First-principles data

When (La, Ta) co-doped monoclinic Hf0.5Zr0.5O2 (P21/c) with 6.25% La and 6.25% Ta on the cation sites (stress-free, Hf14Zr14La2Ta2O64 SQS supercell, one configuration) is calculated with DFT (PBEsol) (remark: not checked against measurements), the pseudocubic short-axis length is 5.147 Å, the intermediate pseudocubic lattice constant is 5.219 Å and the length of the longest pseudocubic cell edge is 5.312 Å.